First-principles data

Calculations on Ti$_{4}$IrAu intermetallic [P4/mmm] with OFR2 (remark: doubtful: the average over energy may be far from the value at the Fermi level itself, and can even change the other way) yield a density of states within about 0.2 eV of the Fermi energy of 0.487 states/eV per atom.
Calculations on MnCo$_{2}$PtNi$_{4}$ intermetallic [P4/mmm] with r2SCAN yield a magnetic moment of 1.32 μB per atom.
With PBEsol, we obtain for the iron titanium silicide FeTi$_{2}$Si$_{2}$ [C2/m] a ΔH$_{f}$ of -0.79 eV per atom.
With PBEsol, we obtain for the hafnium vanadium telluride HfV$_{2}$Te$_{4}$ [Cm] a volume per atom of 23.8 Å^3/atom.
Calculations on the cesium gold carbide CsAuC$_{2}$ [P4$_{2}$/mmc] with r2SCAN yield a ΔH$_{f}$ of 0.05 eV per atom.
Calculations on SiSn [P6$_{3}$mc] with HSE06 yield a calculated smallest direct gap of 0.733 eV.
Calculations on Hf3Ni4Si4 [Immm] with vdW-DF2 yield a density of states within about 0.4 eV of the Fermi energy of 0.427 states/eV per atom.
With r2SCAN+D3(BJ), we obtain for tellurobismuthite (bismuth telluride) (uniaxially strained by +2.4% along [0001], zero transverse strain) a harmonic average of the effective mass of holes over crystal directions of 0.274 m₀. When unstrained Bi2Te3 (R-3m) is measured, the hole mass is 0.2 m_e (300 K).
Calculations on Na2InBiI6 [R3] (-0.5% biaxial strain in the (0001) plane) with HSE06 yield a calculated energy gap of 2.23 eV.
Calculations on the niobium aluminum nitride Nb$_{3}$AlN [Cmcm] (at the lattice parameters of Nb$_{3}$GaN) with r2SCAN yield an average distance from each atom to its closest neighbor of 2.270 angstrom and a ⟨d$_{NN}$⟩ (Al site, 8-fold coordination) of 2.700 angstrom.
With HSE06, we obtain for the barium strontium aluminum sulfide BaSrAl$_{4}$S$_{8}$ [C222] (biaxial ε$_{∥}$ = +1%, (100) plane) a calculated energy gap of 4.90 eV.
Calculations on Ca$_{2}$Mg$_{2}$SiGe [Pmn2$_{1}$] with HSE06 yield a ΔE vs. Pmc21 order of 0.078 meV atom⁻¹.
Calculations on Y$_{3}$Co$_{3}$In intermetallic [Cmcm] with r2SCAN yield a volume per atom of 20.4 Å^3/atom.
With PBEsol, we obtain for PbCdSn2S4 [P2/m] a ΔH$_{f}$ of -0.47 eV per atom.
With rev-vdW-DF2, we obtain for Ti2PdS6 [P-1] a volume per atom of 18.9 Å^3/atom.
With PBEsol, we obtain for Be$_{2}$Cd$_{3}$SSe$_{4}$ [I$\bar{4}$m2] a second-order elastic constant C$_{13}$ of 54.42 GPa, a second-order elastic constant C$_{33}$ of 96.59 GPa, a second-order elastic constant C$_{44}$ of 25.93 GPa, a ν$_{VRH}$ of 0.340, a v$_{L}$ (polycrystal) of 4.251 km s⁻¹ and a S-wave velocity of the polycrystalline material of 2.093 km s⁻¹.
Calculations on the barium yttrium silver oxide Ba$_{2}$YAgO$_{4}$ [P4/mmm] (at a pressure of 5 GPa) with HSEsol yield a volume per atom of 18.5 Å^3/atom.
Calculations on Co$_{2}$PtPdNi$_{4}$ intermetallic [Pmm2] with MACE-MPA-0 (machine-learned potential) yield a bulk modulus of 207 GPa.
With PBEsol, we obtain for Cu2CdSiTe3S [Pc] a ΔH$_{f}$ of -0.21 eV per atom.
With HSE06@PBE, we obtain for the aluminum strontium niobium oxide AlSr$_{2}$NbO$_{6}$ [P4/mmm] a calculated energy gap of 2.49 eV.
With r2SCAN, we obtain for Mn$_{2}$Pb intermetallic [P$\bar{6}$2m] (remark: doubtful: it includes the strain energy of another functional's geometry) a ΔH$_{f}$ of 0.34 eV per atom.
With r2SCAN+D3(BJ), we obtain for C$_{10}$H$_{4}$Cl$_{5}$NO$_{2}$S [P$\bar{1}$] (-2% [001] uniaxial strain) (remark: without LO-TO splitting) a highest Γ-point phonon frequency of 3206 cm⁻¹.
Calculations on the titanium boride TiB$_{3}$ [R$\bar{3}$m] with rMS-RPBEl yield a ΔH$_{f}$ of -0.55 eV per atom.
Calculations on the indium gallium aluminum nitride InGa$_{3}$Al$_{2}$N$_{6}$ [C222] (biaxial ε$_{∥}$ = -1%, (001) plane) with PET-OMAD-S (machine-learned potential) yield a strain energy per atom of 1.753 meV atom⁻¹ and a mean in-plane stress (negative in compression) of -2.423 GPa.